Computed values

When the Na_Mg-Ti_Mg complex in periclase (magnesia) (charge -1, spin 1, about C2v symmetry, nucleus: O with 4 Mg at 2.01 to 2.10 Å, 1 Ti at 2.13 Å and 1 Na at 2.23 Å, 2.13 Å from the atom with the most spin, mean of 2 alike) is calculated with HSE, the principal component of A(¹⁷O) with the smallest absolute value is -2.55 MHz, the ¹⁷O HFC principal value Aii (second largest in magnitude) is 3.25 MHz, the ¹⁷O principal hyperfine coupling constant (largest in magnitude) is 4.10 MHz and the core correction A1c to the ¹⁷O Fermi-contact hyperfine coupling is 0.57 MHz.
When C_Si + F near the 4H-SiC/SiO₂ interface (polar faces) (5.8 Å from the SiO₂/4H-SiC(0001) Si-face interface (interface 1), on the 4H-SiC side) is calculated with r²SCAN (remark: one site in one model; the same calculation in HSE06 missed its lab check), the Fermi level above the 4H-SiC VBM at which charge states +1 and -1 have equal formation energy is 1.38 eV.
We ran RPBE on rescaled r2SCAN geometries on a free-standing 3.09 nm thick (010) film of TiSi₂ (titanium disilicide) in Fddd, orthorhombic (cell axes a, b, c in order of increasing length, atomic layers: 45, termination: Si on both faces, unrelaxed outermost Si–Ti interlayer spacing: 0.72 Å) and found that its density of states at the Fermi level is 0.439 states/(eV atom).
We ran r2SCAN-D4/SMD//B3LYP-D4 on the aqueous cleavage of the Si-C bond of SiF3-CH2SiH3 (a cluster model of SiC or SiCO) by OH⁻ with N(CH3)4⁺ (with 3 extra water molecules treated explicitly, 1 mol L⁻¹ preassembled etchant, via an associative pathway) (remark: this method missed its lab check) and found that its G_rel of the reactant complex (RC) at 25 °C, with the infinitely separated reactants set to zero is 22.0 kJ mol⁻¹, its ΔG(INT) vs. separated reactants (adduct, 25 °C) is -55.4 kJ mol⁻¹, its free energy of the second transition state with respect to the isolated reactants, Si–O bond making, Si–C bond breaking and H transfer, 25 °C is 68.8 kJ mol⁻¹ and its Gibbs free energy of the product complex relative to the separated reactants at 25 °C is -144.7 kJ mol⁻¹.
We ran HSE06 on r2SCAN geometries on a Zn atom (neighbours O at 1.94, 2.04 and 2.05 Å; H at 1.61 Å; nearest metal Zn at 3.05 Å; 1.61 Å from the defect) at two interstitial H from a split H2 (charge 0; as one H on metal and a hydroxyl; the metals nearest to either H are Zn at 1.6 Å, Zn at 2.4 Å, Zn at 2.4 Å, Zn at 2.5 Å and In at 2.6 Å) in amorphous indium-zinc oxide (1:2 In:Zn) (remark: such values missed their lab check; a learned potential made the glass) and found that its ⁶⁷Zn NMR quadrupolar coupling parameter C_Q is -18.9 MHz and its EFG tensor asymmetry is 0.62.
We ran harmonic transition-state theory on rev-vdW-DF2 on the reaction Ir(MeCp)(chd)* + H* → Ir(chd)* + MeCpH* on Ir(211) precovered with 5.5 H per nm² (1.82 nm² cell, MeCpH: 1-methylcyclopentadiene, chd: 1,3-cyclohexadiene) (remark: this method missed its lab check on clean surfaces' barriers; an adsorbate's ring lies on the surface, and has nearly left its metal; the barrier may be too low, as DFT didn't follow the whole path; a lower path may have been missed; may be too fast, as any rise to the separated fragments isn't counted) and found that its log10 k_fwd (s⁻¹ per site, unit coverages) at 200 °C is 6.4, its log10 k_fwd (s⁻¹ per site, unit coverages) at 300 °C is 7.7 and its log10 k_fwd (s⁻¹ per site, unit coverages) at 400 °C is 8.5.
We ran r2SCAN ΔSCF on HSE06 geometries on an O atom (bonded to 1 Si at 1.57 Å and 1 Hf at 2.00 Å with an angle of 152°; 3.1 Å from the defect's centre; 1.5 Å into the amorphous SiO2 from the interface) at an O vacancy with added 2 H (charge -2; 1.2 Å into the monoclinic HfO2 from the interface) in a stack of monoclinic HfO2(001) on amorphous SiO2 (remark: atoms' shifts narrowly missed their lab check; one small model of the interface) and found that its O 1s chemical shift relative to the same atom in the absence of the defect is -0.69 eV.
When the Hᵢ-Hᵢ complex in sphalerite zinc telluride (charge 0, nearly D2d symmetry, local vibrational mode: the 2nd highest of 4, mainly a rattling of the whole H2 molecule, 2-fold degenerate) is calculated with RPBE at r2SCAN's lattice, the harmonic mode frequency ω (64-site supercell, Brillouin zone sampled at one point) is 561 cm⁻¹.
We ran BEEF-vdW on rev-vdW-DF2 geometries on an ordered monolayer of the carboxylic acid C13H26O2 (R-COOH → RCOO* + ½ H2, R = dodecyl) on bare CoSi2(111), ending in a Si-Co-Si trilayer (surface density 4.1 molecules per nm², 2 in each cell) (remark: not checked against measurements) and found that its reaction energy per molecule relative to the uncoated surface and gas-phase molecules (negative = favorable) is -1.91 eV and its substrate work function before coating is 5.37 eV.
We ran rev-vdW-DF2 on r2SCAN+rVV10 geometries on the reaction Sn-O + NH3 → Sn-NH2 + H-O of one molecule with one Sn-O bond in amorphous SnO2 (at one 2.07 Å bond picked as typical, with the attacked Sn bonded to 5 O, and the leaving O to 3 Sn at angles of 113° and 128° to the bond) (remark: barely checked against measurements; a learned potential made the glass; other bonds change too; probably about 0.2 eV too low, to judge by coupled cluster on molecules; the search is unsure in glasses with a metal; includes the molecule's move from another atom, where it may react more easily; the attacked bond doesn't fully break) and found that its ΔE‡ relative to the molecule's lowest minimum beside the bond is 1.50 eV.
When a C atom (in CH3; bonded to 3 H, and to 3 Co of the surface) of the adsorbed product of the step NMe2* → NMe* + CH3* (earlier: NMe2 is adsorbed alone) on bare Co(0001) (coverage 1.19 per nm²) is calculated with PBEsol ΔSCF on r2SCAN+rVV10 geometries (remark: its lab check passed, but had no case like this; the product may have lower forms), the C 1s binding energy (referenced to the Fermi level, calibrated to one measured line) is 283.96 eV.
We ran PBEsol on r2SCAN geometries on one impact of a neutral 15 eV Ar atom on initially bare Si(100), with buckled dimers (p(2×2)), after adding 10.2 Cl per nm² (incident along the normal, on a line that passes 1.55 Å from Cl 0.7 Å below the top and 1.81 Å from Cl 1.9 Å below the top, slab at 0 K) (remark: not checked against measurements; one trajectory, not a mean) and found that its energy of the relaxed post-impact slab and all outgoing species at rest, relative to the initial slab plus the isolated projectile is 1.47 eV.
We ran PBEsol with a finer k-mesh on r2SCAN+rVV10 geometries on a short-circuited Ru(0001)/HfO₂(111)/Ru(0001) capacitor with a polar Pca2_1 film (6 cation planes thick, hcp Ru strained to fit the film, abrupt single-domain model, polarization counted from cubic fluorite, with 1/2 H added for each outermost cation at its top interface, polarized toward the top interface) (remark: the same calculation in HSE06 missed its lab check) and found that its electron barrier height for polarization directed away from the interface is 1.82 eV, its electron SBH at the interface on the head side of the polarization vector is 1.92 eV, its p-type Schottky barrier with polarisation pointing away from the interface is 2.56 eV and its Schottky barrier for holes ΦBp (P toward the contact) is 2.46 eV.
When sphalerite-type GaN with Cr occupying 8.33% of the cation sublattice (relaxed lattice parameters and positions (zero stress), one Ga₄₄Cr₄N₄₈ SQS, no configurational averaging) is calculated with r2SCAN+rVV10 (remark: not checked against measurements), the a is 4.493 Å.
When an O-vacancy center plus extra F in the near-interface region of the HfO₂/Si(001) structure (2.7 Å into the amorphous HfO₂ from interface 1, the upper (001) face of silicon against HfO₂) is calculated with HISS (remark: one site in one model; a nearby site is lower; a lower state of another sort isn't counted; a lower structure may be missing; not checked against measurements), the passivation reaction energy ΔEr (products minus reactants, F₂ molecules as the atom reservoir, EF at mid-gap of Si) is -5.18 eV and the energy of the passivation reaction consuming HF and liberating 1/2 H₂, for a Fermi level in the middle of the Si gap (negative values exothermic) is -2.14 eV.
We ran HSE06+D3(BJ) on a near-interface Mo vacancy in the amorphous HfO₂/monolayer MoS₂ stack (3.0 Å deep in single-layer MoS₂ (interface 1), S-coordinated site, CN = 6) (remark: one site in one model; the carrier is trapped on other atoms nearby; this method missed its lab check) and found that its isotropic Mo-95 hyperfine coupling constant of the atom with the largest spin density, charge state 0 is 12.6 MHz.
We ran harmonic transition-state theory on optB88-vdW//rev-vdW-DF2 on the SiH₂I₂* → SiH₂I* + I* elementary reaction on Si-terminated PtSi ((011) facet, axes b < a < c) with an Si precoverage of 15.8 per nm² (simulation cell of 1.58 nm² in the surface plane) (remark: the same calculation in rev-vdW-DF2 missed its lab check on clean surfaces' barriers; the surface itself rearranges; the layer rearranges into a lower form than its reference; the search may have missed a lower arrangement of the layer) and found that its log10 kb (s⁻¹ per site, unit coverages) at 300 °C is -3.9.
When interstitial Na at the C core of the basal 90° Shockley partial in SiC in P63mc (4H polytype, Burgers vector 1/3⟨1-100⟩, line along ⟨11-20⟩, glide plane (0001), core structure: glide set, with the single-period reconstruction, one defect per 12.3 Å of line) is calculated with HSE06 on r2SCAN geometries (remark: the same calculation in r2SCAN missed its lab check in Si; the clean core has a lower form, which was corrected for), the binding energy to the dislocation (positive = attractive) at a Fermi level 0.51 eV above the VBM is 2.11 eV and the binding energy to the dislocation (positive = attractive) at a Fermi level 2.61 eV above the VBM is 3.03 eV.
When hexagonal Laves phase YOs₂ is calculated with RPBE (remark: not checked against measurements; the phonons aren't converged; the lattice has imaginary phonons at 295 K in one or more functionals), the a-axis ρ₀λ figure of merit in the constant-mean-free-path approximation is 13.5 ×10⁻¹⁶ Ω m², the c-axis ρ₀λ figure of merit in the constant-mean-free-path approximation is 6.99 ×10⁻¹⁶ Ω m² and the directionally averaged resistivity–mean free path product, constant-λ approximation is 10.3 ×10⁻¹⁶ Ω m².
When stepped Mo(321) with one Mo atom at a depth of 0.7 Å replaced by Pd is calculated with RPBE on rescaled rev-vdW-DF2 geometries (remark: the same calculation in rev-vdW-DF2 missed its lab check on pure metals), the E_sub (Pd replacing Mo, solid Pd and Mo as references) is -0.21 eV and the ΔE_seg (this site minus the equivalent site at 4.0 Å depth) is -1.05 eV.
When a recoiling Ga atom in InGaAs2 (CuAu-ordered zinc blende structure, bonded to 4 As, 144-atom cell at 0 K, kicked along [-0.41 -1 -0.02], 41° from pointing at a bonded neighbour, on a line that passes 1.3 Å from the As atom 4.7 Å ahead, one trajectory after a recoil of 24.8 eV) is calculated with RPBE on r2SCAN geometries (remark: not checked against measurements), the excess potential energy ΔE_pot over the pristine lattice at the trajectory's highest-energy snapshot is 17.15 eV.
We ran ωB97M-V//ωB97X-D3(BJ) on the homogeneous gas-phase protolytic reaction between RhF₆ and HCOOH producing Rh(HCOO)F₅ and HF (remark: this method missed its lab check on activation energies) and found that its transition-state enthalpy at 298 K relative to the separated reactants, quartet path, step 1 of 3 is 68.9 kJ mol⁻¹.
We ran r2SCAN+rVV10 on SiH3(NMe2) adsorbed on bare tetragonal SrTiO3(001), TiO2-ended (coverage 0.83 per nm², intact) (remark: the real surface's reconstruction is left out) and found that its deformation energy of the substrate is 1.06 eV, its E_def(adsorbate) is 3.06 eV, its adsorbate-surface interaction energy E_int at the adsorbed geometry is -6.41 eV and its change in nonlocal dispersion energy on adsorption is -0.43 eV.
When H interstitial near the m-ZrO₂(001)/a-SiO₂ interface (0.7 Å deep in the amorphous SiO₂ measured from interface #1, number of bonds: 1 to O for charge +1 e, 1 to Si for charge -1 e) is calculated with r²SCAN (remark: one site in one model; shallow levels aren't counted; its depth differs with its charge), the stable charge state (EF at VBM of monoclinic ZrO₂) is 1 e and the most stable charge state with the Fermi level at the conduction-band minimum of monoclinic ZrO₂ is -1 e.